DFT results

Crystal	Space group	Case	Functional	Remark	Result	lab value
CsKGe2Br6	Pm	-3% uniaxial strain along [100]	rev-vdW-DF2	-	calculated minimum direct band gap 3.108 eV	-
rhombohedral InGa3PSb3	No. 160	using the InGa3AsSb3 cell parameters	DFT-PBE	-	average nearest-neighbor distance 2.596 angstrom; ⟨d_NN⟩ (P site, 4-fold coordination) 2.540 angstrom	-
orthorhombic MnCu7As4	No. 38	-	SevenNet-l3i5 (machine-learned potential)	-	volume 14.5 Å³ per atom	-
orthorhombic MgZnO2	No. 26	+2% uniaxial strain parallel to [100]	DFT-PBEsol	-	strain energy per atom 1.765 meV atom⁻¹; uniaxial tensile stress (negative in compression) 2.342 GPa	-
trigonal PbGe7	No. 156	+1.2% uniaxial strain parallel to [1-100]	GFN1-xTB (tight binding)	-	N(E) within ~0.2 eV of E_F 0.111 states/eV per atom; strain energy per atom 0.591 meV atom⁻¹; uniaxial tensile stress (negative in compression) 0.680 GPa	-
orthorhombic In2Ga2SeTe3	No. 42	(100) plane strained biaxially by +3%	RPBE	doubtful	electron effective mass 0.21 m_0	-
CoPtGeSi	Pm	-	DFT-PBE	-	volume 14.4 Å³ per atom	-
In2Al3As5	R3m	+3% biaxial strain in the (0001) plane	DFT-PBE	-	reciprocal of the direction-averaged inverse hole effective mass 0.143 m_0	-
Ni2PAs	C2/m	-	MACE-MPA-0 (machine-learned potential)	-	arithmetic mean of the Voigt and Reuss shear moduli 54.76 GPa; VRH Young's modulus 144.3 GPa	-
tetragonal TiRuO4	No. 113	-0.5% uniaxial strain parallel to [001]	AM05	-	N(E) within ~0.4 eV of E_F 0.523 states/eV per atom	-
rhombohedral Co3Au3Sn2	No. 160	-	DFT-r2SCAN	-	calculated electronic band gap 0.00 eV	-
Zr3CN2	Immm	+2% uniaxial strain along [001], other dimensions held	DFT-PBE	-	calculated electronic band gap 0.00 eV	-
cubic tungsten dioxide	No. 205	-	DFT-HSE06	-	calculated electronic band gap 0.00 eV	-
monoclinic Pb4S2SeTe	No. 6	(100) plane strained biaxially by +2.25%	rev-vdW-DF2	doubtful: the gap is so narrow that the bands may be inverted	reciprocal of the direction-averaged inverse hole effective mass 0.390 m_0	-
CuAu-ordered GaAlN2	P-4m2	-2% biaxial strain in the (001) plane	SCAN	-	strain energy per atom 9.292 meV atom⁻¹; mean biaxial stress (tension positive) -5.982 GPa	-
triclinic CsSb2Se4	No. 2	(001) plane strained biaxially by +1%	HSEsol	-	calculated minimum direct band gap 1.780 eV	-
SiGe	Pmma	-1% biaxial strain in the (001) plane	DFT-PBE	-	cell length a 3.917 angstrom; b lattice parameter 3.923 angstrom; cell length c 5.637 angstrom; mass per unit volume 3.862 g/cm³; average nearest-neighbor distance 2.394 angstrom; shortest center-to-vertex distance in the Si coordination polyhedron 2.375 angstrom	-
monoclinic In4P3As	No. 8	(001) plane strained biaxially by +0.5%	rSCAN	-	volume 26.5 Å³ per atom	-
monoclinic Si2GeSn	No. 6	-	DFT-PBE	-	cell length a 7.132 angstrom; b lattice parameter 4.122 angstrom; cell length c 7.166 angstrom; mass per unit volume 4.133 g/cm³; average nearest-neighbor distance 2.451 angstrom; β (conventional cell) 109.2 °	-
ScAl2N3	P3m1	+2% biaxial strain in the (0001) plane, other dimensions held	DFT-PBEsol	-	calculated electronic band gap 2.82 eV	-
fluorite-type nickel disilicide	-	-	RPBE	-	N(E) within ~0.2 eV of E_F 0.294 states/eV per atom; average v_F 6.537 10⁵ m/s	-
SnTe	R3m	-	DFT-PBEsol	-	lowest Γ-point phonon frequency excluding acoustic modes (imaginary reported as negative) 30.21 cm-1	-
orthorhombic Sr3Zr2TiO9	No. 65	-	r²SCAN+rVV10	-	reciprocal of the direction-averaged inverse hole effective mass 1.422 m_0	-
monoclinic In2ScAlN4	No. 6	+3% equibiaxial strain in (100), other strain components zero	DFT-PBEsol	-	electron effective mass 0.14 m_0	-
cubic TiFe	No. 221	-	DFT-PBE	-	cell length a 2.953 angstrom; mass per unit volume 6.689 g/cm³; average nearest-neighbor distance 2.557 angstrom	a = 2.978 Å (B2 (CsCl type), composition approximately 50 at.% Fe), density 6.5 g/cm³ (CsCl type)
ilmenite-type MnGeO3	R-3	-3.6% uniaxial strain along [0001]	revTPSS	-	calculated electronic band gap 1.10 eV	-
zincblende hafnium nitride	-	(110) plane strained biaxially by +1%	PW91	-	N(E) within ~0.2 eV of E_F 0.324 states/eV per atom; average v_F 7.373 10⁵ m/s	-
monoclinic HfSnTi2O8	No. 3	-	DFT-r2SCAN	-	calculated electronic band gap 3.54 eV	-
orthorhombic HfGeTi2O8	No. 25	strained +1.5% in shear between [010] and [001]	r²SCAN0	-	calculated minimum direct band gap 4.986 eV	-
cubic CoCuIr4O8	No. 216	-	MACE-MPA-0 (machine-learned potential)	-	volume 11.7 Å³ per atom	-
trigonal MgCd2S2Se	No. 156	-	revTPSS	-	calculated electronic band gap 1.28 eV	-
monoclinic Al3Ta3N8	No. 6	-	DFT-PBEsol	doubtful	reciprocal of the direction-averaged inverse hole effective mass 1.352 m_0	-